DFT results

Task: estimate the ωB97M-V//ωB97X-D3(BJ) result for the gas-phase dissociation GaH2(NMe2)⁺ → GaH2⁺ + NMe2 (remark: not checked against measurements).
Answer: dissociation energy at 0 K 2.50 eV

Q: What does ωB97M-V//ωB97X-D3(BJ) give for the gas-phase dissociation SiMe3(NC4H8)⁺ → SiMe2(NC4H8)⁺ + CH3 (ligand: pyrrolidino) (remark: not checked against measurements)?
A: The dissociation energy at 0 K is 1.86 eV.

Q: What does ωB97M-V//ωB97X-D3(BJ) give for the gas-phase dissociation SiF3Br⁻ → SiF3⁻ + Br (remark: not checked against measurements)?
A: The dissociation energy at 0 K is 2.08 eV.

Task: estimate the ωB97M-V//ωB97X-D3(BJ) result for the gas-phase dissociation AlMe2(NEt2)⁻ → AlMe2⁻ + NEt2 (remark: not checked against measurements; the ion is at best metastable).
Answer: dissociation energy at 0 K 2.84 eV

Task: estimate the ωB97M-V//ωB97X-D3(BJ) result for the gas-phase dissociation TiCpF⁺ → TiF⁺ + Cp (remark: not checked against measurements; unsure, as CCSD(T) disagrees).
Answer: dissociation energy at 0 K 4.79 eV

Q: What does ωB97M-V//ωB97X-D3(BJ) give for I loss from GaClI$_{2}$⁺ to give GaClI⁺ in the gas phase (remark: not checked against measurements)?
A: The dissociation energy at 0 K is 0.85 eV.

Task: estimate the ωB97M-V//ωB97X-D3(BJ) result for the gas-phase dissociation Co(acac)2⁺ → Co(acac)⁺ + acac (acac: acetylacetonato) (remark: not checked against measurements).
Answer: dissociation energy at 0 K 3.38 eV

Q: What does ωB97M-V//ωB97X-D3(BJ) give for the gas-phase dissociation Pt(MeCp)Me⁺ → Pt(MeCp) + CH3⁺ (remark: not checked against measurements)?
A: The dissociation energy at 0 K is 5.81 eV.